First-principles data

We ran r2SCAN+rVV10 on bare W(110) following sulfur adsorption, 4.7 × 10¹⁴ cm⁻² S added (0.85 nm^2 surface supercell) and found that its back-bond scission count per cell is 0.
We ran r2SCAN+rVV10 on the band of the N-H stretch of weakly hydrogen-bonded NH2 bonded to Hf and Si (mixed with the antisymmetric N-H stretch of hydrogen-bonded NH2 bonded to Hf and Si; the higher in wavenumber of 2 such; one mode per cell) at the reacting site after the step N-H* + HfI4 → N-HfI3* + HI on β-Si3N4(0001) with 6.0 NH2 and 6.0 NH per nm² (1.5 nm² cell) (remark: such values missed their lab check in r2SCAN+rVV10; the product may have lower forms; rough for a hydrogen-bonded group) and found that its anharmonic vibrational frequency in the Morse approximation is 3326 cm^-1.
We ran transition-state theory on RPBE//r2SCAN+rVV10 on the reaction SiHCl3(g) → SiCl3* + H* (dissociative adsorption) at the two atoms of one dimer (bare Ge and bare Ge) on 2×1-reconstructed Ge(001), otherwise Cl-terminated (periodic surface cell, 2.56 nm²) (remark: r2SCAN+rVV10 missed its lab check on barriers) and found that its log10 r (r in s⁻¹ per free site), from the gas phase at 1 Torr and 300 °C is -11.3, its log10 r (r in s⁻¹ per free site), from the gas phase at 1 Torr and 400 °C is -9.5 and its log10 r (r in s⁻¹ per free site), from the gas phase at 1 Torr and 500 °C is -8.1.
We ran r2SCAN+rVV10 on a C atom (in C3H10NOSn; bonded to 3 H and N; one of 2 alike) of the adsorbed product of the step O-SnMe(NMe2)2* + H2O → O-SnMe(NMe2)(OH)* + HNMe2 (earlier: SnMe(NMe2)3 binds at O-H and loses NMe2 as HNMe2) on hydroxylated wurtzite ZnO(0001) surface with 5.6 OH per nm² in bridge sites (θ = 0.92 nm⁻²) (remark: the slab has an unscreened polarization field; the product may have lower forms) and found that its shortest C-H bond distance is 1.09 Å, its longest C–H bond is 1.10 Å, its bonded C–N distance is 1.46 Å and its z − z(top heavy atom of the adsorbate-free surface) is 1.3 Å.
When an added O atom (bonded to 6 Ti at 2.15 to 2.48 Å; 4.4 Å into the electrode from the electrode's outer plane) at O on N's site (4.4 Å into the electrode from the electrode's outer plane) in a stack of monoclinic HfO2(010) between TiN(001) electrodes with 7.5 more O per nm² is calculated with PBEsol ΔSCF on r2SCAN geometries (remark: atoms' shifts narrowly missed their lab check; one small model of the interface; the shift's zero is unsure by a few tenths of an eV; includes this model's interface dipole), the O 1s binding energy minus its mean over atoms 3 to 5.5 Å from the metal in monoclinic HfO<sub>2</sub>(010) without the defect is 0.21 eV, the initial-state O 1s binding-energy shift with respect to the mean peak position 3–5.5 Å from the metal in monoclinic HfO<sub>2</sub>(010) without the defect is 1.19 eV and the final-state (screening) component of the O 1s binding-energy shift with respect to the mean peak position 3–5.5 Å from the metal in monoclinic HfO<sub>2</sub>(010) without the defect is -0.98 eV.
We ran PBEsol + Landauer transport on Mg-doped Σ5 (310)[001] symmetric tilt grain boundary in fcc Al (substitutional solute on the Al site, 0.99 atoms nm⁻²) (remark: the same calculation in r2SCAN missed its lab check on pure metals' clean boundaries; may not be converged) and found that its RA_doped − RA_clean is 0.027 fΩ m², its resistance–area product (RA) is 0.344 fΩ m², its average reflection probability R is 34.3 % and its specific Landauer conductance (per unit area) is 0.9958 ×10¹⁵ S/m².
When the reaction Si-O + NH3 → Si-NH2 + H-O of one molecule with one Si-O bond in amorphous TiSi<sub>2</sub>O<sub>6</sub> network (initial state, molecule next to a typical 1.6 Å bond, attacked Si [4 O], leaving O [1 Si, 2 Ti, 100° and 151° to the bond]) is calculated with r2SCAN+rVV10 (remark: a learned potential made the glass; other bonds change too), the net atomic charge on the attacked Si (Bader) is 3.23 e, the q<sub>Bader</sub>(leaving O) is -1.48 e, the AIM charge on the nitrogen atom from the reactant molecule is -1.25 e and the Bader charge q(H) of the transferred atom is 0.45 e.
When a polar o-phase (Pca21) Hf<sub>0.5</sub>Zr<sub>0.5</sub>O<sub>2</sub> (111) layer between two grounded Ir (111) contacts (6 cation planes thick, ordered alloy, fcc Ir strained to fit the film, abrupt single-domain model, polarization counted from cubic fluorite, with 1/2 O removed and 1/2 N added for each outermost cation at its top interface, at the top electrode) is calculated with LDA on r2SCAN+rVV10 geometries (remark: the same calculation in r2SCAN+rVV10 missed its lab check; includes any change in the interface's bonding), the ΔΦ<sub>B</sub> for electrons (P away from electrode − P toward electrode) is 0.22 eV.
When the band of the Ti-Cl stretch of Cl bonded to Mo and Ti (one mode per cell) at the reacting site before the step TiCl2* → TiCl* + Cl* (earlier: TiCl4 dissociates at its bond to Cl, then the fragment gives Cl to the face) on bare molybdenum (110) substrate (supercell cross-section 1.1 nm²) is calculated with DFT-PBEsol, the mean length of the bonds involved in the stretch is 2.306 Å.
We ran DD-PBE0 on HSE06 geometries on Zn on Ga's site next to a vacancy of As in zinc-blende GaAs (space group F-43m) (charge -1, spin 1/2, about Cs symmetry, nucleus: Ga with 4 As at 2.45 to 2.46 Å, 4.14 Å from the atom with the most spin, mean of 2 alike) (remark: this charge is never the stable one) and found that its Voronoi spin population of the atom is 0.028 electrons.
When Ni<sub>3</sub>Al with an amorphous structure (melt-quenched, parallel starting moments, frozen lattice) is calculated with PBEsol + Kubo-Greenwood (remark: this method missed its lab check on glasses; a learned potential made the glass), the ρ<sub>0</sub> of the parallel-spin channel alone, relative to the starting moments is 160 uOhm cm and the residual resistivity of the spin channel antiparallel to the starting moments is 160 uOhm cm.
We ran DFT (LDA) on Hf<sub>0.5</sub>Zr<sub>0.5</sub>O<sub>2</sub>:Ba (Pca2₁, 3.12% cation-site substitution, 1.56% of O sites vacant for charge balance) ((001) epitaxial film, biaxial strain of -1%, alloy modelled by one Zr<sub>16</sub>Hf<sub>15</sub>BaO<sub>63</sub> SQS, spatially uniform switching where the spacer layers turn polar and the polar layers turn into spacers) (remark: the same calculation in r2SCAN+rVV10 missed its lab check; real films switch at far lower fields) and found that its theoretical intrinsic coercivity from the steepest slope of the polarization-reversal path, forward is 12.1 MV/cm and its backward intrinsic coercive field (maximum-slope estimate from the switching path) is 9.9 MV/cm.
When the equilibrium [In(C<sub>4</sub>H<sub>4</sub>O<sub>6</sub>)(H<sub>2</sub>O)<sub>4</sub>]⁺ + H<sub>2</sub>O ⇌ [In(C<sub>4</sub>H<sub>4</sub>O<sub>6</sub>)(OH)(H<sub>2</sub>O)<sub>4</sub>] + H⁺ in aqueous solution (ligand, in any protonation state: L-tartrate) is calculated with r2SCAN-D4/SMD//B3LYP-D4 with 12 explicit outer waters (remark: the same calculation in ωB97M-V/SMD missed its lab check; the method's mean absolute error on like measurements is 2.6 log units), the −log K<sub>a</sub> at 25 °C is -0.5.
We ran hybrid DFT (HSE06) on interstitial hydrogen near the interface of a HfO<sub>2</sub> layer on In-terminated InAs(001) (7.1 Å into the InAs from interface 2, the lower cation-terminated (001) face of InAs against HfO2, bonded to 1 As at charge +1, bonded to 1 In at charge -1) (remark: one site in one model; its depth differs with its charge) and found that its total spin magnetization in charge state +1 is 0.00 μ_B, its shortest interatomic distance from the H atom to a bonded neighbour, As, charge state +1 is 1.529 Å and its IAO charge of the H atom, charge state +1 is -0.05 e.
When an O atom (bonded to 2 In and 2 Ga at 1.94 to 2.36 Å) in amorphous In-Ga oxide (In:Ga = 3:1) (defect-free, quenched sample 8) is calculated with LAK on r2SCAN geometries (remark: such values missed their lab check; a learned potential made the glass), the C_Q(¹⁷O) is -3.94 MHz.
When a metal with a share of the trapped electrons at an O vacancy holding one H (charge -1; with two electrons trapped on metals) in low-density amorphous InGaZnO<sub>4</sub> (4.75 g/cm³) is calculated with r2SCAN ΔSCF (remark: not checked against measurements; a learned potential made the glass; most sites may ionize in a larger cell; some sites aren't minima in HSE06; some sites include a lasting rearrangement of the glass; most sites are probably less stable than at charge +1), the 1σ spread of the In 3d core-level binding-energy shift over 30 sites where that atom is In is 0.41 eV.
We ran PBEsol on HSE06 geometries on a Ga dangling bond (backed by three N) with added F (charge 0; 0.2 Å into the GaN from the interface at the Ga face (0001) of GaN; nearest its centre are F at 0.9 Å, Ga at 0.9 Å and N at 2.1 Å) in a stack of Al2SiO5 on GaN(0001) (remark: atoms' shifts narrowly missed their lab check; one small model of the interface) and found that its change in initial-state Ga 2p binding energy caused by the defect at one atom 0.9 Å from its centre is 0.35 eV, its change in initial-state N 1s binding energy caused by the defect at one atom 2.1 Å from its centre is 0.19 eV, its change in initial-state N 1s binding energy caused by the defect at one atom 2.3 Å from its centre is 0.20 eV, its change in initial-state N 1s binding energy caused by the defect at one atom 2.6 Å from its centre is 0.25 eV, its change in initial-state O 1s binding energy caused by the defect at one atom 2.8 Å from its centre is -0.19 eV and its change in initial-state Ga 2p binding energy caused by the defect at one atom 2.9 Å from its centre is 0.02 eV.
When solid Mn(C5H5)(C3F4)(CO)2 (C3F4 has SMILES FC(F)=C=C(F)F) (molecular crystal, space group P-1, 2 formula units per primitive cell) is calculated with r2SCAN-D4//rev-vdW-DF2 (remark: the same calculation in rev-vdW-DF2 missed its lab check on differences between like compounds; melting and decomposition are ignored; this method overstates metal-organics' vapor pressures, on average over tenfold), the log₁₀(P<sub>sat</sub>/Pa) at 0 °C is 0.1, the log₁₀(P<sub>sat</sub>/Pa) at 25 °C is 1.5, the log₁₀(P<sub>sat</sub>/Pa) at 50 °C is 2.7, the log₁₀(P<sub>sat</sub>/Pa) at 100 °C is 4.5 and the sublimation point at 1 Torr is 311 K.
When V_O near the Al<sub>2</sub>O<sub>3</sub>/In<sub>0.5</sub>Ga<sub>0.5</sub>As(001) interface (As-terminated In<sub>0.5</sub>Ga<sub>0.5</sub>As) (5.2 Å into the amorphous Al2O3 from interface 2, the lower As-terminated (001) face of In0.5Ga0.5As against Al2O3, at a site bonded to 3 Al) is calculated with hybrid DFT (HSE06) (remark: one site in one model), the total spin magnetization in charge state 0 is 0.00 μ_B and the nearest Al–Al spacing across the vacancy for q = 0 is 2.53 Å.
We ran transition-state theory on RPBE//r2SCAN+rVV10 on the etch step (*Ge)2(*GeH)Si(OH) + HF(g) + HF(g) → (*Ge)(*GeH)SiF(OH) + *GeH + HF(g) (HF breaking the Si-Ge back bond, with a second HF as the proton's relay) on Si<sub>0.5</sub>Ge<sub>0.5</sub>(100) with coadsorbed OH (on every dimer Si) and H (on every dimer Ge) in an alternating-side pattern along the row (fourfold-coordinated Si, initially 1.66 Å from O and 2.39/2.39/2.46 Å from its Ge neighbors, 2.39 Å bond dissociates, 1.22 nm² simulation cell) (remark: r2SCAN+rVV10 missed its lab check on barriers; one random arrangement of the alloy) and found that its log10 k (k in s⁻¹, reaction from the adsorbed state, 25 °C) is -11.1, its log10 k (k in s⁻¹, reaction from the adsorbed state, 250 °C) is -0.9 and its log10 k (k in s⁻¹, reaction from the adsorbed state, 600 °C) is 4.5.
When the reaction Ti(N(CH3)2)4* → Ti(CH3NCH2)(N(CH3)2)3* + H* on Si-terminated C54-TiSi2(111) precovered with 8.8 Cl per nm² (cell cross-section 1.82 nm^2) is calculated with r2SCAN+rVV10//rev-vdW-DF2 (remark: the same calculation in rev-vdW-DF2 missed its lab check on clean surfaces' barriers; the layer has a lower arrangement that the search missed; the surface itself rearranges; the layer rearranges into a higher form than its reference, and a lower one may exist; may include a further rebuilding of the surface; the clean surface was searched harder than the layer; it binds differently on the clean surface), the difference in gas-referenced transition-state energy between the covered and clean surfaces (covered − clean) is 1.29 eV.
When gaseous Mo(NtBu)Br2 (name: dibromo(tert-butylimido)molybdenum) is calculated with G0W0@ωB97X-D3(BJ)//ωB97X-D3(BJ) (remark: not checked against measurements), the BE of occupied level 19 (levels counted from the highest, degeneracies grouped) is 16.3 eV, the BE of occupied level 20 (levels counted from the highest, degeneracies grouped) is 18.5 eV, the BE of occupied level 21 (levels counted from the highest, degeneracies grouped) is 23.0 eV, the BE of occupied level 22 (levels counted from the highest, degeneracies grouped) is 23.3 eV, the BE of occupied level 23 (levels counted from the highest, degeneracies grouped) is 23.6 eV and the BE of occupied level 24 (levels counted from the highest, degeneracies grouped) is 27.6 eV.
We ran r2SCAN on r2SCAN+rVV10 geometries on the reaction Si-CH3 + CH3OH → Si-OCH3 + CH4 of one molecule with one Si-CH3 bond in OSG network (SiCOH) of composition Si<sub>30</sub>C<sub>10</sub>O<sub>55</sub>H<sub>30</sub> with a third as many CH3 groups as silicon atoms (mean value for 3 representative bonds) (remark: the same calculation in r2SCAN+rVV10 missed its lab check on reaction energies; the glass is a bond-switching model) and found that its reaction energy (relative to the gas-phase molecule and pristine glass, by-product in the gas phase, negative if exothermic) is -1.20 eV.
When an O atom (bonded to 1 In and 2 Ga; 3.22 Å from the defect) at an O vacancy holding one H (charge +1; as H on metal; the missing O was bonded to 4 In; nearest metals In at 2.0 Å, In at 2.2 Å, In at 2.2 Å, In at 2.3 Å and Ga at 3.3 Å) in a-InGaZnO (In:Ga:Zn = 3:2:1) is calculated with DFT (r2SCAN) (remark: not checked against measurements; a learned potential made the glass; without the cell's charged background, about 0.2 eV higher per unit of positive charge; with the core hole its sign may differ), the initial-state O 1s core-level shift (CLS) from the mean O binding energy in the defect-free film is 0.59 eV and the defect-induced initial-state shift in the O 1s binding energy of the same atom is 0.09 eV.
We ran DFT-PBEsol on In_5 supported on non-terminated Si(100) with a p(2×2) buckled-dimer structure (most stable configuration found, no reaction with the surface) (remark: the same calculation in r2SCAN+rVV10 missed its lab check; a cluster changed between flat and heaped in this method; the flat form isn't level) and found that its energy released per atom when isolated adatoms aggregate into the cluster (positive if exothermic) is 0.22 eV, its energy required to detach a single atom from the cluster onto the bare surface as an isolated adatom is 0.50 eV, its E<sub>bind</sub> per atom, free-atom reference (positive = stable) is 3.10 eV and its energy required to break up into separate 3- and 2-atom clusters on the surface is 0.44 eV.
When a pair made of carbon replacing oxygen and the copper interstitial in α-alumina (space group R-3c) (in the q = -1 charge state) is calculated with DFT (r2SCAN) (remark: such values missed their lab check), the initial-state ΔBE(O 1s) vs. defect-free crystal (single atom at r = 3.6 Å from defect center) is -0.59 eV.
We ran r2SCAN ΔSCF on HSE06 geometries on an Al atom (bonded to 4 O at 1.82 to 2.04 Å and 1 Al at 2.78 Å; 1.6 Å from the defect's centre; 2.5 Å into the amorphous Al2O3 from the interface) at an O vacancy (charge 0; 2.8 Å into the amorphous Al2O3 from the interface) in a stack of Al<sub>2</sub>O<sub>3</sub>-covered Si(001) (remark: atoms' shifts narrowly missed their lab check; one small model of the interface; the frozen core made Al's shifts 12% off in test molecules) and found that its Al 2p core-level shift relative to the same atom in the defect-free structure is -0.46 eV.
We ran RPBE-D3//r2SCAN+rVV10 on adsorbed CO<sub>2</sub> on fluorinated bixbyite-phase Y<sub>2</sub>O<sub>3</sub>(111) with a bridging F density of 3.1 nm⁻² (molecularly adsorbed at 0.52 per nm²) (remark: not checked against measurements) and found that its adsorption energy (negative if bound) is -0.55 eV.
We ran r2SCAN+rVV10 on a Si₂Ge≡Si• defect at a HfO<sub>2</sub>/SiO<sub>2</sub> dielectric on Si<sub>0.75</sub>Ge<sub>0.25</sub>(001) pseudomorphic to Si (0.4 Å into the Si0.75Ge0.25 from interface 1, the upper (001) face of Si0.75Ge0.25 against SiO2, total charge 0, reaction: Si-H + H2O → Si-OH + H2) (remark: one path at one site in one model; more than one step, with one saddle converged; not checked against measurements) and found that its forward reaction barrier is 2.96 eV.
We ran r2SCAN+rVV10 on one Kr atom on free-standing monolayer 1H-MoS2 with a hole of one ring (three Mo and three S columns) (in its physisorption well) and found that its theoretical band gap at Γ for a periodic sheet of 72 atoms is 0.45 eV.
We ran hybrid DFT (HSE06) on barium replacing indium in InAl<sub>3</sub>P<sub>4</sub> (space group P-43m) (chemically ordered alloy) (remark: a further charge may be stable; not checked against measurements) and found that its minimum stable charge state is -1 e.
When wurtzite GaN with Zn on 8.33% of the cation sites and Zr on 8.33% of the cation sites ((0001) film at +2% biaxial strain, one quasi-random Ga40Zn4Zr4N48 cell, uniform polarization reversal through the layered hexagonal structure) is calculated with DFT (r2SCAN) (remark: the same calculation in r2SCAN+rVV10 missed its lab check; real films switch at far lower fields), the theoretical intrinsic coercivity from the steepest slope of the polarization-reversal path, forward is 30.0 MV/cm and the backward intrinsic coercive field (maximum-slope estimate from the switching path) is 30.1 MV/cm.